Calculated properties

Calculations on a surface Hf atom (bonded to 3 O and 3 F, and to Cl of the adsorbate; 2.1 Å below the adsorbate-free surface's top heavy atom) beside intact adsorbed TiCl4 on F-terminated m-HfO2(-111) (18.3 F nm⁻²) (surface concentration Γ = 0.76 nm⁻²) with HSE06 ΔSCF on r2SCAN+rVV10 geometries (remark: its lab check passed, but had no case like this; the surface is metastable, as it has a lower form; partly dissociated, with a bond stretched by over 18%; its calibration, in a metal, may not carry over; a bond of the surface opens; less sure for a transition metal in a compound) yield a Hf 4f7/2 BE (vs. E_vac of the adsorbate-free surface, one-point calibration to experiment) of 24.73 eV. With r2SCAN+rVV10//rev-vdW-DF2, we obtain for BH3(a) → BH2(a) + H(a) on the Ir(111) surface with a preadsorbed chlorine density of 7.8 atoms/nm² (simulation cell of 1.03 nm² in the surface plane) (remark: not checked against measurements; the layer rearranges into a higher form than its reference, and a lower one may exist; an adsorbed state may be short-lived; the search may have missed a lower arrangement of the layer) an energy of reaction with all species adsorbed separately of 0.12 eV. With binary-encounter-Bethe (BEB) theory on G0W0 levels//ωB97X-D3(BJ), we obtain for gaseous COCl2 (name: carbonyl chloride) (remark: not checked against measurements) a total ionisation cross section σ_ion for 12 eV electrons of 0.00208 Å², a total ionisation cross section σ_ion for 15 eV electrons of 0.801 Å², a total ionisation cross section σ_ion for 20 eV electrons of 2.72 Å², a total ionisation cross section σ_ion for 30 eV electrons of 5.79 Å², a total ionisation cross section σ_ion for 50 eV electrons of 8.55 Å² and a total ionisation cross section σ_ion for 70 eV electrons of 9.25 Å². Calculations on a C atom (in C5H5; bonded to H and 2 C; C-C 1.42 Å) of the adsorbed product of the step MgCp2 → Mg(C5H5)* + C5H5* on bare (100)-oriented silicon surface with asymmetric dimers in a primitive (2×2) pattern (surface concentration Γ = 0.85 nm⁻²) with HSE06 ΔSCF on r2SCAN+rVV10 geometries (remark: its lab check passed, but had no case like this; the product may have lower forms; less sure, as electrons probably drifted into a level that the hole pulls down) yield a C 1s BE (vs. E_vac of the adsorbate-free surface, one-point calibration to experiment) of 289.59 eV. Calculations on the reaction Ni(CH2CHCH2)2* → Ni(CH2CHCH2)(CH2CHCH)* + H* on Si-terminated NiSi2(111) precovered with 7.8 Cl per nm² (1.15 nm² cell) with harmonic transition-state theory on RPBE//rev-vdW-DF2 (remark: the surface itself rearranges; the layer rearranges into a higher form than its reference, and a lower one may exist; may be too fast, as any rise to the separated fragments isn't counted) yield a log10 γ (reaction probability per gas-phase collision with the surface, no blocking by the layer, 300 °C) of -33.6. Calculations on an As vacancy near the interface of HfO2 on In-terminated InAs(001) (8.1 Å into the InAs from interface 1, the upper cation-terminated (001) face of InAs against HfO2, at a site bonded to 4 In) with HSE (remark: one site in one model; one charge is only metastable; this method missed its lab check) yield a position of the vertical +3 → +2 level above the top of the valence band of InAs of 0.80 eV, a relaxation energy after the vertical transition from charge +3 to +2 of 0.45 eV, a position of the vertical +2 → +3 level above the top of the valence band of InAs of -0.34 eV, a relaxation energy after the vertical transition from charge +2 to +3 of 0.70 eV and a configuration-coordinate difference ΔQ between the +3 and +2 charge states of 8.8 amu^½ Å. Calculations on MoBr2(ads) → MoBr(ads) + Br(ads) on hexagonal MoSi2(10-11) (Si termination) with harmonic transition-state theory on r2SCAN+rVV10//rev-vdW-DF2 (remark: the same calculation in rev-vdW-DF2 missed its lab check on barriers; the surface itself rearranges) yield a lg(k_rev/s⁻¹) at 300 °C, site-normalised, unit coverages of 5.7. Calculations on dissolved W in ZrSi2 (space group Cmcm) (rich limits set by the pure elements or spontaneous vacancies, ignoring other compounds) with optB86b-vdW on r2SCAN geometries (remark: not checked against measurements) yield an equilibrium interstitial diffusion activation energy Q in the Zr-rich limit, measured from its lowest-energy site of 3.86 eV and an equilibrium interstitial diffusion activation energy Q in the Si-rich limit, measured from its lowest-energy site of 4.47 eV. With r2SCAN+rVV10, we obtain for a Si dangling bond (backed by two Si and one Ge, a centre of the Pb family) near the interface of SiO2/Si0.5Ge0.5(001) strained to Si (0.9 Å into the Si0.5Ge0.5 from interface 1, total charge 0, reaction: Si-F + H2O → Si-OH + HF) (remark: one path at one site in one model; not checked against measurements) an E(TS) w.r.t. isolated passivated site (q = 0) + gas-phase H2O of 0.63 eV and a FS energy vs. lone neutral passivated center and H2O(g) of -0.29 eV. Calculations on a single Pd impurity on a subsurface Co site 1.9 Å deep in ferromagnetic Co(0001) with rev-vdW-DF2 yield a Pd height above the topmost atoms of the clean surface of -1.93 Å, a Δr(Pd) relative to the lattice site of 0.01 Å, a shortest Pd–Co distance of 2.50 Å, a q_Bader(Pd) of -0.42 e, a change in slab magnetic moment of -0.9 μB and a maximum relaxation distance of any host atom of 0.10 Å. Calculations on diffusion of the interstitial O along the coincidence interface of tetragonal MoSi2(110) with β-Si3N4(0001) (domain-matched at 3:1 surface unit cells, 29.9° twist, Si3N4 carrying strains of 3.1% and 2.8%) with RPBE (remark: the same calculation in r2SCAN missed its lab check; an idealized interface; some host atoms leave their sites in the lowest form) yield an energy of the defect at the boundary minus that of the same defect in bulk MoSi2 of -3.55 eV. With r2SCAN with semicore states, we obtain for an O atom (bonded to 3 Ga at 1.83 to 1.93 Å) (the higher in coupling of 2 such) in amorphous Ga-Zn oxide (Ga:Zn = 5:1) (defect-free, quenched sample 8) (remark: such values missed their lab check; a learned potential made the glass) a ¹⁷O quadrupolar coupling constant C_Q of 5.62 MHz. Calculations on the mean line of the regular O atoms inside the amorphous HfO2 in a stack of HfO2/SiO2 on Si0.5Ge0.5(001) strained to Si with r2SCAN ΔSCF on HSE06 geometries (remark: one small model of the interface; the alloy is an ordered stand-in; includes this model's interface dipole) yield a ΔBE(O 1s) vs. the interior mean of the a-SiO2 on the channel's top surface of -1.46 eV. Calculations on perovskite NaTaO3 ((110) film at -2% biaxial strain, space group Pnma) with r2SCAN+rVV10 (remark: not checked against measurements) yield a mean distance between sodium and its coordinating neighbours of 2.451 Å, a shortest Na–ligand distance of 2.283 Å, an ECN of Na of 7.2, a maximum deviation of sodium from its ideal crystallographic position of 0.22 Å, a mean distance between tantalum and its coordinating neighbours of 1.973 Å and a shortest Ta–ligand distance of 1.958 Å. Calculations on an Os-for-Au substitution (Os_Au) in cubic AuAl2 (space group #225) with r²SCAN yield an Os Bader charge of -5.25 e, a local magnetic moment on Os of 0 μB, a relaxation volume of -0.8 Å³ and a nearest Os–Al separation of 2.51 Å. Calculations on a Se-for-O substitution (Se_O) in HfZrO4 (space group #2) (chemically ordered alloy, 2i lattice site, neighbour shell of 1 Hf, 2 Zr and 1 O with mean radius 2.20 Å) with DD-RSH-CAM (remark: an unsure finite-size correction) yield a (6+/4+) level relative to the valence band maximum of 1.66 eV and a (6+/4+) level's depth below the conduction band minimum of 4.87 eV.